Simulation summary

r2SCAN, against HSE06's band edges gives a hydrogen interstitial (H_{i}) in GeLuO6Sb (space group No. 149) a depth of the hydrogen interstitial donor level below the conduction band edge of 0.57 eV, an E_A − E_V of 4.75 eV and an ionization energy of the deepest defect level, measured from the nearer band edge of 0.57 eV.
r2SCAN+rVV10, against HSE06's band edges predicts that a hydrogen interstitial (H_{i}) in Cl6InNa3 (space group No. 14) has a depth of the hydrogen interstitial donor level below the conduction band edge of 1.41 eV, an E_A − E_V of 3.78 eV and an ionization energy of the deepest defect level, measured from the nearer band edge of 1.41 eV.
a hydrogen-like model (on r2SCAN's band mass) gives a hydrogen interstitial (H_{i}) in Al2HgS4 (space group No. 227) a depth of the hydrogen interstitial donor level below the conduction band edge of 0.01 eV and an ionization energy of the deepest defect level, measured from the nearer band edge of 0.01 eV.
r2SCAN+rVV10, against HSE06's band edges predicts that a hydrogen interstitial (H_{i}) in Cs2F4Pd (space group No. 139) has a depth of the hydrogen interstitial donor level below the conduction band edge of 2.07 eV, an E_A − E_V of 3.53 eV and an ionization energy of the deepest defect level, measured from the nearer band edge of 2.07 eV.
r2SCAN, against HSE06's band edges predicts that a hydrogen interstitial (H_{i}) in AlNaS2 (space group No. 166) has a depth of the hydrogen interstitial donor level below the conduction band edge of 0.76 eV, an E_A − E_V of 2.79 eV and an ionization energy of the deepest defect level, measured from the nearer band edge of 0.76 eV.
r2SCAN+rVV10, against HSE06's band edges gives a hydrogen interstitial (H_{i}) in Cd2F6Pd (space group No. 64) a depth of the hydrogen interstitial donor level below the conduction band edge of 0.65 eV, an E_A − E_V of 2.90 eV and an ionization energy of the deepest defect level, measured from the nearer band edge of 0.65 eV.
r2SCAN, against HSE06's band edges gives interstitial H in Li3GaO3 (space group C2221) a depth of the hydrogen interstitial donor level below the conduction band edge of 1.28 eV, an E_A − E_V of 4.14 eV and an ionization energy of the deepest defect level, measured from the nearer band edge of 1.28 eV.
r2SCAN+rVV10, against HSE06's band edges predicts that interstitial H in TaVO5 (space group Pnma) has a depth of the hydrogen interstitial donor level below the conduction band edge of 0.41 eV and an ionization energy of the deepest defect level, measured from the nearer band edge of 0.41 eV.
r2SCAN, against HSE06's band edges gives interstitial H in KSr2Br5 (space group I4/mcm) a depth of the hydrogen interstitial donor level below the conduction band edge of 2.44 eV, an E_A − E_V of 3.03 eV and an ionization energy of the deepest defect level, measured from the nearer band edge of 2.44 eV.
r2SCAN, against HSE06's band edges gives a hydrogen interstitial (H_{i}) in GeLaO6Sb (space group No. 149) a depth of the hydrogen interstitial donor level below the conduction band edge of 1.28 eV and an ionization energy of the deepest defect level, measured from the nearer band edge of 1.28 eV.
r2SCAN+rVV10, against HSE06's band edges gives a hydrogen interstitial (H_{i}) in BrCdCl (space group No. 87) a depth of the hydrogen interstitial donor level below the conduction band edge of 0.93 eV, an E_A − E_V of 3.16 eV and an ionization energy of the deepest defect level, measured from the nearer band edge of 0.93 eV.
r2SCAN+rVV10, against HSE06's band edges predicts that a hydrogen interstitial (H_{i}) in K2S3Th (space group No. 12) has a depth of the hydrogen interstitial donor level below the conduction band edge of 1.60 eV, an E_A − E_V of 2.37 eV and an ionization energy of the deepest defect level, measured from the nearer band edge of 1.60 eV.